At the r2SCAN-D4/SMD//B3LYP-D4 level, the aqueous cleavage of the In-As bond of In(OH)2(H2O)-AsH2 (a cluster model of InAs) by HF (no further explicit waters, etchant at 1 mol/L, an alternative to the lowest path found, a path on which the metal first binds the new group) (remark: this method missed its lab check; the metal has fewer neighbors than in many solids, so may react far more easily than its film; the metal may hold too few waters; ωB97M-V's barriers on metals are below measured ones) shows a Gibbs energy barrier at 25 °C (largest rise from the reactants or any minimum reached first) of 102.9 kJ/mol.
According to optB86b-vdW on r2SCAN geometries, Mn diffusing by the vacancy mechanism in cubic ruthenium silicide (RuSi) (Pm-3m) (substitutional on the Si site, paired with a Si vacancy, chemical potentials limited by the elemental phases or spontaneous vacancy formation, competing compounds neglected) (remark: the same calculation in r2SCAN missed its lab check; may not be converged with the cell's size; diffusion in real samples may be far faster) has an activation energy of diffusion with equilibrium vacancies (Ru-rich) of 3.06 eV and an activation energy of diffusion with equilibrium vacancies (Si-rich) of 3.66 eV.